Simulation summary

Calculations on Ag5CuSn2 (space group Pm) with PBE yield a density of states within about 0.4 eV of the Fermi energy of 0.263 states/eV per atom. Calculations on ZrHf2CN2 (space group P-3m1) with TPSS yield a density of states within about 0.2 eV of the Fermi energy of 0.272 states/eV per atom. With PBEsol, we obtain for Y2PTe2S (space group P-3m1) a density of states within about 0.2 eV of the Fermi energy of 0.950 states/eV per atom. With MACE-MPA-0 (machine-learned potential), we obtain for Zn5S3Se2 (space group R3m) (+3% equibiaxial strain in (10-10)) a V/N of 22.4 A^3/atom. With PBE, we obtain for moissanite-6H (SiC) (+0.5% equibiaxial strain in (0001)) a static k value of 10.5. When unstrained SiC (6H, P63mc) is measured, the static permittivity is 9.7. With MACE-MPA-0+D3(BJ) (machine-learned potential), we obtain for In5P2As2Sb (space group R3m) a bulk modulus B of 58 GPa. Calculations on PtFeLaGe2 (space group I-4m2) (-3% equibiaxial strain in (001)) with MACE-MPA-0 (machine-learned potential) yield a V/N of 18.2 A^3/atom. Calculations on MoWO6 (space group Pmm2) with r2SCAN (remark: doubtful) yield an electron band mass of 0.24 mₑ. With PBE, we obtain for ZnMgSe2 (space group P6_3mc) an a-axis length of 4.144 angstrom, a c of 13.59 angstrom, a crystal density of 4.070 g/cm3 and a mean NN distance of 2.512 angstrom. Calculations on TaAlO4 (space group Cmc2_1) with PBE (remark: doubtful: it includes the strain energy of another functional's geometry) yield an E_form of -2.66 eV per atom. With PBEsol, we obtain for TiCo (space group Pm-3m) (remark: doubtful) a degree of spin polarisation around EF of 16.33 %. With PBEsol, we obtain for Fe5CoPtMn (space group P4/mmm) (remark: doubtful) a crystal density of 10.68 g/cm3, a mean NN distance of 2.474 angstrom, an a-axis length of 3.557 angstrom, a c of 7.232 angstrom and a ⟨dNN⟩ (Mn site, 12-fold coordination) of 2.479 angstrom.